First-principles data

At the LDA level, ordered Zr2Se0.5S0.5 in C2/m (remark: doubtful: it includes the strain energy of another functional's geometry) shows a mixing enthalpy with respect to P63/mmc Zr2S and P63/mmc Zr2Se of 11.23 meV per atom.